the AlH(CH₃)₂F* → AlH(CH₃)F* + CH₃* reaction on aluminum-terminated γ-TiAl(110) was studied in RPBE//rev-vdW-DF2 (remark: this method puts whole depositions too far uphill), where its reaction energy (each species adsorbed separately) equals 0.17 eV.
Within rev-vdW-DF2, the reaction Ir(Me-amd)(CO)2(g) → Ir(s) + CH3CHNCH3(g) + HCN(g) + 2 CO(g) + 1/2 H2(g) (Me-amd: N,N'-dimethylacetamidinate) (remark: this method missed its lab check, putting depositions too far uphill) is found to have an electronic reaction energy of 3.08 eV, a reaction free energy with each gas at 1 bar (200 °C) of 0.36 eV, a reaction free energy with each gas at 1 bar (300 °C) of -0.13 eV and a reaction free energy with each gas at 1 bar (400 °C) of -0.62 eV.
Within r²SCAN+rVV10, the reaction MoOF4 → MoF4* + O* at a full inhibitor layer of bis(dimethylamino)dimethylsilane (bound by SiMe2(NMe2)2 → SiC4H12N* + C2H6N*; 1.3 per nm²), less one molecule per cell, on bare (110) face of tungsten (1.48 nm² supercell) is found to have a reacting Mo-O distance at the transition state of 2.38 Å and a reacting O-W distance at the transition state of 2.06 Å.
The initial uptake of bis(tert-butylimido)bis(dimethylamido)molybdenum after the inhibitor (dimethylamino)trimethylsilane (100 Pa; a layer with a one-molecule gap in each cell wherever it stays) on adsorbate-free Mo(110) against non-crystalline Si₃N₄ with 4.3 NH₂ and 4.3 NH per square nanometre (precursor pressure of 10 Pa) was studied in transition-state theory on r²SCAN+rVV10 (no better than guessing on published processes) (remark: this method missed its lab check on sticking probabilities; first steps on ideal surfaces, not a film's selectivity; one patch of a glass that a learned potential made; the slab has a lower form; this approach missed its lab check on selectivity; uptake on Mo(110) may be too high), where its log10 of the uptake rate on Mo(110) over that on Si3N4 (150 °C) equals 4.6, its log10 of the uptake rate on Mo(110) over that on Si3N4 (250 °C) equals 5.5 and its log10 of the uptake rate on Mo(110) over that on Si3N4 (350 °C) equals 6.0.
Within transition-state theory on rev-vdW-DF2//r²SCAN+rVV10, the reaction MoCl5 → MoCl4* + Cl* at a full inhibitor layer of 1,2,4-triazole (bound by triazole → C2H3N3*; 2.6 per nm²) on bare (110) face of molybdenum (1.54 nm² supercell, gas pressure 10 Pa) (remark: not checked against measurements; an upper limit; with estimated vibrations) is found to have a log10 of the net rate per site in s⁻¹, ignoring competing reactions (250 °C) of 4.1, a log10 of the net rate per site in s⁻¹, ignoring competing reactions (400 °C) of 4.1 and a log10 of the net rate per site in s⁻¹, ignoring competing reactions (550 °C) of 4.0.
rupture of the Si–O linkage of Si(OH)₂F-OSi(OH)₃ (a molecular model of SiO₂) on attack by HF together with CH3COOH in water (3 additional explicit water molecules, 1 M preassociated etchant, associative pathway) was studied in PBE0-D3(BJ)/SMD//B3LYP-D4 (remark: this method missed its lab check), where its Gibbs energy of the reactant complex relative to the separated reactants (25 °C) equals 1.9 kJ/mol, its Gibbs energy of the first transition state relative to the separated reactants (Si-F forms, 25 °C) equals 26.2 kJ/mol, its Gibbs energy of the first intermediate relative to the separated reactants (adduct, 25 °C) equals 14.7 kJ/mol, its Gibbs energy of the second transition state relative to the separated reactants (2 H transfers, 25 °C) equals 33.6 kJ/mol, its Gibbs energy of the second intermediate relative to the separated reactants (adduct, 25 °C) equals 31.7 kJ/mol and its Gibbs energy of the third transition state relative to the separated reactants (Si-O breaks, 25 °C) equals 38.5 kJ/mol.
an O vacancy in amorphous InGaZnO4 (cooled at 3 K/ps) (168-atom sample no. 3, Fermi level at the conduction band minimum, against ½O2) was studied in HISS (remark: a learned potential made the glass; not checked against measurements), where its lowest formation energy plus long-range migration barrier (charge +2) equals 4.58 eV.
Within HSE06 on r²SCAN+rVV10 geometries, yttrium and tantalum co-doped HfO₂, antipolar orthorhombic phase (Pbca), at 6.25% and 6.25% of cation sites, respectively (stress-free, Hf₂₈Y₂Ta₂O₆₄ SQS supercell, one configuration) (remark: not checked against measurements) is found to have a highest filled level relative to the polar Pca21 phase's (aligned at the anions) of -0.12 eV and a lowest empty level relative to the polar Pca21 phase's (aligned at the anions) of -0.10 eV.
Within transition-state theory with Eckart tunneling on r²SCAN-D4//ωB97X-D3(BJ), the gas-phase reaction Hf(CH3O)3Cp + SiF(OH)(OSiH3)2 → Hf(OSiF(OSiH3)2)(CH3O)2Cp + CH3OH (second reactant: a molecular model of a silanol beside a fluoride; surface modeled: silica) (remark: not checked against measurements; overstated, as the saddle lies below the reactants) is found to have a log10 of the rate constant in cm³ molecule⁻¹ s⁻¹ (100 °C, high-pressure limit) of -12.6, a log10 of the rate constant in cm³ molecule⁻¹ s⁻¹ (200 °C, high-pressure limit) of -13.9, a log10 of the rate constant in cm³ molecule⁻¹ s⁻¹ (300 °C, high-pressure limit) of -14.7 and a log10 of the rate constant in cm³ molecule⁻¹ s⁻¹ (400 °C, high-pressure limit) of -15.2.
Within r²SCAN+rVV10, the reaction Al* + F* + CH4(g) → Al(CH3)* + HF(g) at a top Al atom (originally bonded to 5 F) on α-AlF₃ (112̄0) (1.39 nm² surface cell) (remark: not checked against measurements) is found to have a reaction energy of the ligand's uptake of 1.88 eV.
a free-standing (111) film of 5 cation layers cut from polar orthorhombic (Pca21) HfO2 (polar axis c, with 1 HF taken up on each face per 45 Å² cell) was studied in r²SCAN+rVV10 (remark: not checked against measurements), where its spacing between cation layers 1 and 2 (counted from the polarization's positive face) equals 2.949 Å, its spacing between cation layers 2 and 3 (counted from the polarization's positive face) equals 2.961 Å, its spacing between cation layers 3 and 4 (counted from the polarization's positive face) equals 2.967 Å and its spacing between cation layers 4 and 5 (counted from the polarization's positive face) equals 2.947 Å.
Within r²SCAN, interfacial Al at coincident Ru(0001)/TaN(0001) (WC type, Ta-terminated) (one solute per 1.01 nm² of interface, lattice-matched at 16:13 surface cells with a 13.9° twist, mismatch strain of 2.2% and 2.2% taken up by TaN) (remark: this method missed its lab check; an idealized interface, with no sites tried inside the TaN; the host has moments that may be an artifact; the conductor would break within itself first) is found to have a Rice-Wang change in the work of separation per solute atom (negative if embrittling) (solute on the TaN fracture surface) of 0.40 eV and a change in the work of separation per area (solute on the TaN fracture surface) of 0.06 J/m².
Cl on Se's site beside Cl on Se's site in the same plane in free-standing monolayer 2H-WSe2 was studied in rev-vdW-DF2, where its most stable charge with Fermi level in mid gap equals 0.00 e.
Migration of the H interstitial in Ti (No. 194) (at the top of the highest barrier on the 3D diffusion pathway, 3 Ti neighboring H) was studied in r²SCAN, where its vibrational energy ħω of H in the fixed host (lower of two modes across the path) equals 195 meV and its vibrational energy ħω of H in the fixed host (higher of two modes across the path) equals 204 meV.
Within r²SCAN+rVV10, polar orthorhombic (Pca21) ZrO2 with Sc on 12.5% of the cation sites and Nb on 12.5% of the cation sites (stress-free, one quasi-random Zr24Sc4Nb4O64 cell, lowest unconstrained path found for polarization reversal in 32 formula units) (remark: not checked against measurements) is found to have a switching barrier of 34.8 meV per formula unit.
Within r²SCAN+rVV10, a free-standing (001) film of 6 cation layers cut from polar orthorhombic (Pca21) Hf0.5Zr0.5O2 (polar axis c, Hf and Zr in alternate planes, with 4 H2O taken up on each face per 26 Å² cell, faces named by its polarization as cut) (remark: not checked against measurements; the film left that phase as it relaxed, and what it became depends on the search) is found to have a change from the bulk in the spacing between cation layers 1 and 2 (counted from the polarization's positive face) of 9.6 %, a change from the bulk in the spacing between cation layers 2 and 3 (counted from the polarization's positive face) of -7.3 %, a change from the bulk in the spacing between cation layers 3 and 4 (counted from the polarization's positive face) of 10.9 %, a change from the bulk in the spacing between cation layers 4 and 5 (counted from the polarization's positive face) of -7.3 % and a change from the bulk in the spacing between cation layers 5 and 6 (counted from the polarization's positive face) of 9.6 %.
an isolated pair of neutral P and Ru atoms (lowest electronic state found, relative to the separate atoms) was studied in scalar-relativistic r²SCAN (remark: not checked against measurements), where its interaction energy (0.2 Å apart) equals 11792.7 eV, its interaction energy (0.25 Å apart) equals 7223.6 eV, its interaction energy (0.3 Å apart) equals 4751.0 eV, its interaction energy (0.35 Å apart) equals 3309.7 eV, its interaction energy (0.4 Å apart) equals 2348.0 eV and its interaction energy (0.45 Å apart) equals 1674.5 eV.
An In atom (bonded to 6 O at 2.11 to 2.56 Å) in am-In₂O₃ (defect-free, melt-quenched sample 1) was studied in HSE06 on r²SCAN geometries (remark: such values missed their lab check, which had only other elements; a learned potential made the glass), where its quadrupole coupling C_Q of ¹¹⁵In equals -221 MHz.
A Mo atom (in CH3Cl3MoO; bonded to O and 3 Cl, and to 2 O of the surface) of the adsorbed product of the step O-MoCl4* + MeOH → O-MoCl3(OMe)* + HCl (earlier: MoCl5 binds at O-H and loses Cl as HCl) on α-cristobalite SiO₂(101) with 4.9 Q³ silanols/nm² (surface concentration Γ = 0.61 nm⁻²) was studied in HSE06 ΔSCF on r²SCAN+rVV10 geometries (remark: not checked against measurements; the product may have lower forms; about the mean of a spin-split line; functionals disagree widely; less sure for a transition metal in a compound), where its core-level Mo 3d5/2 binding-energy shift (relative to Mo bonded to 6 C in gaseous hexacarbonylmolybdenum) equals 4.12 eV.
Within r²SCAN-D4//ωB97X-D3(BJ), gaseous AlCl2 (name: aluminium dichloride) (remark: not checked against measurements) is found to have a vertical ionization energy of 8.91 eV, a vertical electron affinity of 1.59 eV, an adiabatic electron affinity of 2.09 eV and an anion vertical detachment energy of 2.59 eV.
electron ionization of gaseous MnBr(CO)₂ with neutral loss of MnBr(CO) to leave CO⁺ and 2 free electrons was studied in PBE0-D3(BJ)//ωB97X-D3(BJ) (remark: not checked against measurements), where its thermochemical threshold energy at 0 K equals 14.72 eV.
the N-for-O substitution in amorphous In-Zn oxide with 1 In to every 5 Zn was studied in r²SCAN (remark: a learned potential made the glass; not checked against measurements, and a related check on crystals missed; a single hole may be bound too weakly), where its standard deviation over sites of the effective correlation energy U equals 0.29 eV.
polar orthorhombic (Pca21) ZrO2 with S on 3.12% of the anion sites (zero stress, Zr₃₂O₆₂S₂ supercell, single domain, axis 1 ∥ long axis, axis 3 ∥ P (fluorite reference)) was studied in r²SCAN+rVV10 (remark: not checked against measurements), where its elastic constant C11 equals 369 GPa, its elastic constant C22 equals 352 GPa, its elastic constant C33 equals 334 GPa, its elastic constant C23 equals 122 GPa, its elastic constant C13 equals 106 GPa and its elastic constant C12 equals 155 GPa.
an intermediate in the gas-phase ligand-exchange reaction IrF₆ + Al(C₂H₅)₃ → Ir(C₂H₅)F₅ + Al(C₂H₅)₂F (quartet, whose only reacting bonds are the old Ir-F and the new Al-F) was studied in PW6B95-D3(BJ)//ωB97X-D3(BJ) (remark: not checked against measurements; strong spin-orbit coupling is left out), where its enthalpy at 298 K relative to the separated reactants equals -350.0 kJ/mol.